First-principles data

CsRbVO<sub>3</sub> [Cmce]
functional: PBE+U
net magnetic moment μ: 0.00 μB per atom

TiSi<sub>3</sub>C<sub>3</sub>Sn [P3m1]
functional: GGA-PBE
net magnetic moment μ: 0.02 μB per atom